First-principles data

When Ti4GeSi7 (space group #24) is calculated with DFT-r2SCAN, the volume is 14.2 Å³ per atom.
When BaCaPb (space group #62) is calculated with DFT-r2SCAN, the volume is 38.9 Å³ per atom.
When Ti2VPt5 (space group Ibam) (u: 5.9, double counting: fixed, bands: r2scan, kelvin: 600) is calculated with r2SCAN+DMFT at 600 K with U = 5.9 eV and a fixed double counting, paramagnetic, the paramagnet's gap by DMFT is 0.0 eV, the mass enhancement by DMFT is 1.33, the paramagnet's largest lasting local moment along one axis by DMFT is 0.64 μB and the largest instantaneous local moment along one axis by DMFT is 1.975 μB.
We ran DFT-r2SCAN on pyrite-type PtBi2 (space group Pa-3) and found that its shear modulus is 33 GPa and its Young's modulus is 90 GPa.
When the TiPt2 (001) surface (space group #71) is calculated with DFT-r2SCAN, the surface energy is 2.09 J/m².
When Co5Al6 (space group #71) is calculated with DFT-r2SCAN, the volume is 12.2 Å³ per atom.
We ran r2SCAN+U on spinel HgCr2O4 and found that its bulk modulus is 180 GPa.
When the BeGeN2 (210) surface (space group #33) is calculated with DFT-r2SCAN (remark: may be polar), the surface energy is 2.33 J/m².